Simulation summary

CrFeSiGe (P4/mmm), m/n superlattice, m = 2, n = 2
functional: PBEsol
formation energy: -0.1 eV per atom